compound, case, method, remark, "average formation energy ΔE_form per adsorbed species at 3.9 adsorbates/nm², with gaseous CH4, NH3 and H2 as references [eV]"
adlayer of (CH3)3CN on the Si termination of NbSi2(10-12), 2.05 nm² of surface per periodic cell, r2SCAN+rVV10//rev-vdW-DF2, not checked against measurements, 2.46